| crystal | functional | lg(k$_{fwd}$/s⁻¹) at 200 °C | lg(k$_{fwd}$/s⁻¹) at 300 °C | lg(k$_{fwd}$/s⁻¹) at 400 °C | log10 of the backward rate constant in site⁻¹ s⁻¹ at 300 °C and unit coverages |
|---|---|---|---|---|---|
| NH$_2$N* → NHN* + H* on Ir(100) | harmonic transition-state theory on RPBE//rev-vdW-DF2 | 4.7 | 6.0 | 7.0 | 2.5 |